First-principles data

DFT-r2SCAN gives GeCSi10 (space group Cm) (+1.12% shear strain between [010] and [001]) a lowest zone-centre optic mode frequency (negative when imaginary) of 111.5 cm^-1.
DFT-PBEsol predicts that B2 YZn (space group Pm-3m) (+2% biaxial strain in the (111) plane, other dimensions held) has a lowest zone-centre optic mode frequency (negative when imaginary) of 132.1 cm^-1.